Simulation summary

According to PBEsol on r2SCAN geometries, W migration by the vacancy mechanism in TaN [P-6m2] (on Ta's site, paired with a vacancy of Ta, rich limits set by the pure elements or spontaneous vacancies, ignoring other compounds) (remark: the same calculation in r2SCAN missed its lab check; diffusion in real samples may be far faster) has an activation energy of diffusion with equilibrium vacancies (Ta-rich) of 7.34 eV and an activation energy of diffusion with equilibrium vacancies (N-rich) of 4.67 eV.
According to vdW-DF2, SO2 on clean Ir(111) (coverage 0.98 per nm², intact) has a shortest bond from adsorbate S to surface Ir of 2.37 Å.
At the ωB97X-D3(BJ) level, gaseous SiF(OH)3 shows a dipole moment of 2.12 D.
According to harmonic transition-state theory on RPBE//rev-vdW-DF2, the reaction SiCl(CH3)2* → SiClCH3* + CH3* on Cu(111) has a log10 of the forward rate constant in s⁻¹ (200 °C) of -1.0, a log10 of the forward rate constant in s⁻¹ (300 °C) of 1.3, a log10 of the forward rate constant in s⁻¹ (400 °C) of 3.0 and a log10 of the backward rate constant in s⁻¹ (300 °C, per site at unit coverages) of 8.9.